Q: What does DFT-HSE06 give for the (010) Ca$_{2}$Cl$_{3}$O$_{2}$ surface (C2/m) (8.0 Å slab)?
A: The electron affinity is 6.3 eV.

Q: What does DFT-r2SCAN give for the (100) surface of Cs2PtHgBr6 (I4/mmm) (3.9 Å film)?
A: The electron affinity is 4.0 eV.

Q: What does HISS give for the (11$\bar{2}$0) LaMnO$_{6}$Sb surface (P312) (10.2 Å slab)?
A: The electron affinity is 4.4 eV.

Q: What does DFT-HSE06 give for a (100) slab of MnBiS2Br (#12) (6.2 Å thick film) (remark: not the ground state)?
A: The electron affinity is 3.8 eV.

Q: What does DFT-PBEsol give for the (11-20) surface of Pb3Sn2Se2Te3 (R3m) (6.6 Å film)?
A: The electron affinity is 4.1 eV.

Task: estimate the HSE12s result for the (110) NiPS surface (Pca2$_{1}$) (7.7 Å slab) (remark: doubtful).
Answer: electron affinity 5.2 eV

Q: What does DFT-r2SCAN give for the (001) Pb$_{4}$Se$_{3}$Te surface (P2$_{1}$/m) (10.1 Å slab)?
A: The electron affinity is 3.7 eV.

Task: estimate the DFT (LDA) result for a freestanding sheet of AgP$_{2}$ScSe$_{6}$ (P$\bar{3}$1c) (3-layer slab) (remark: doubtful: the cell may not be fully relaxed).
Answer: electron affinity 4.2 eV